Calculated properties

## non-crystalline In–Ga–Zn oxide with [In]:[Ga]:[Zn] = 1:4:1, O atom (bonded to 3 Ga; 3.41 Å from the defect) at an O vacancy holding one H (charge +1; as H on metal; the missing O was bonded to 2 Ga and 1 Zn; nearest metals Zn at 1.6 Å, Ga at 1.7 Å, Ga at 3.1 Å, Ga at 3.1 Å and Ga at 3.3 Å)
r2SCAN meta-GGA results
remark: such values missed their lab check; a learned potential made the glass
¹⁷O quadrupolar coupling constant C_Q: 5.41 MHz
electric-field-gradient (EFG) asymmetry η: 0.03